First-principles data

At the vdW-DF3-opt2 level, ZrSnTe (space group P4/nmm) shows a mass density of 7.72 g/cm^3, an energy above the lowest-energy combination of other phases of -55 meV atom⁻¹ and a DOS at the Fermi level of 0.24 per eV per atom. When ZrSnTe (P4/nmm) is measured, the density is 7.826 g/cm³ (tetragonal, calculated from X-ray cell).
According to r2SCAN, NaLuPd6O8 (space group Pm-3) has a mass density of 8.46 g/cm^3, an energy above the lowest-energy combination of other phases of -20 meV atom⁻¹, an energy of cohesion of 4.55 eV/atom and a DOS at the Fermi level of 0.14 per eV per atom.
At the HSE06 level, BCsH4 (space group P4/nmm, tetragonal) shows a calculated minimum direct band gap of 7.40 eV.
At the r²SCAN+rVV10 level, AgI2O2Sr2 (space group I4/mmm, tetragonal) shows an atomic volume of 24.4 Å3/atom.
At the r2SCAN level, GeThZn (space group P63/mmc, hexagonal) shows a calculated energy gap of 0.00 eV.
At the PBEsol level, AcBaSb (space group I4/mmm, tetragonal) shows a phonon-limited electrical resistivity at 300 K in the lowest-resistivity direction of 71.54 μΩ cm, an electrical resistivity anisotropy ratio (max/min) of 4.47, a phonon-limited electrical resistivity at 77 K from the Ziman formula of 22.24 μΩ cm, a phonon-limited TCR at 300 K of 0.34 % per K, a Drude scattering time τ at 300 K of 9.1 fs and an unscreened plasma energy ħω_p calculated with the PBEsol functional of 2.36 eV.
At the LDA level, HgLi2Sn (space group I4/mmm, tetragonal) shows a net spin moment of 0.00 μB/atom.
According to r²SCAN+D4, C3N6Y2 (space group C2/m, monoclinic) has a lowest optical phonon frequency at Γ of 112 cm⁻¹ and a highest Γ-point phonon frequency including LO–TO splitting of 2267 cm⁻¹.
At the r²SCAN+rVV10 level, In4Se5Te (space group P1, triclinic) shows an atomic volume of 30.3 Å3/atom.
At the r2SCAN level, O7PdSm4 (space group C2/m, monoclinic) shows a formation energy of -3.19 eV/atom.
According to r2SCAN, LiCdGaF6 (space group P-31c) has a mass density of 4.75 g/cm^3, an energy above the lowest-energy combination of other phases of -15 meV atom⁻¹ and an energy of cohesion of 4.05 eV/atom.
According to r²SCAN+rVV10, Tl2HfCl6 (space group Fm-3m) has an atomic volume of 26.9 Å3/atom.
At the r²SCAN+rVV10 with independent particles and HSE06's gap, where absorption reaches 1 per μm level, CCuKO3 (space group P21/m, monoclinic) (remark: 0.56 eV above the gap) shows a photon energy at α = 1 × 10⁴ cm⁻¹ of 3.87 eV.
At the r2SCAN level, F6Li2Po (space group P-31m, trigonal) (remark: without LO-TO splitting) shows a highest optical phonon frequency at Γ of 522 cm⁻¹.
At the r2SCAN level, LiS2Sb (space group P2/c, monoclinic) shows a net spin moment of 0.00 μB/atom.
At the r2SCAN level, KLiHfTe3 (space group Pnma) shows a formation energy of -1.15 eV/atom.
According to r²SCAN+rVV10, TlAgSe (space group Pnma) has a static dielectric constant ε_0 of 38.8.
At the HSE06 level, LiAlH4 (space group P21/c) shows a calculated minimum direct band gap of 5.46 eV.
At the r²SCAN+rVV10 level, TlBiF4 (space group P21/m) shows a net spin moment of 0.00 μB/atom.
At the r²SCAN, from the optical spectrum level, NiZn3 (space group Fm-3m) shows an intraband plasma frequency of 8.09 eV.
According to PBE+D3, BaNRh (space group P4/mmm, tetragonal) has a net spin moment of 0.00 μB/atom.
According to DD-r²SCANH with spin-orbit coupling, Ba4ORbSb3 (space group I4/mcm, tetragonal) has an energy by which the lowest direct gap exceeds the band gap with the DD-r2SCANH functional of 0.11 eV.
At the HSE06 level, Sr2MgWO6 (space group I4/m) shows a calculated energy gap of 4.56 eV. Experimentally, it has an optical gap of 3.6 eV (onset of absorption, approximate).
According to rev-vdW-DF2, Ge5Sb2Se8 (space group Cm, monoclinic) has a mass density of 5.64 g/cm^3.